DFT results

With DFT-r2SCAN, we obtain for a 2D sheet of Hf3SeS5 an ionization energy of 7.08 eV. With PET-OMAD-S (machine-learned potential), we obtain for Zn3CdTeSe3 [R3m, no. 160] a volume of 25.1 Å³ per atom. Calculations on the neutral point defect H_i in NbMoSe4 [P-3m1, no. 164] (simulation box of 36 atoms) with optB88-vdW (remark: doubtful: the cell's symmetry or starting geometry may have kept it from a lower structure) yield a density of states within about 0.4 eV of the Fermi level of 0.478 states/eV per atom. Calculations on TiO2 (titanium(IV) oxide) [P3_221, no. 154] with DFT-PBEsol yield a density of 2.244 g/cm³, a mean distance to the nearest neighbour of 1.808 Å, a lattice constant a of 5.713 Å, a lattice constant c of 6.274 Å and a mean distance from Ti to its 4 nearest neighbours of 1.808 Å. Measurements on TiO2 (orthorhombic) find a density of 4170 kg/m³ (293 K).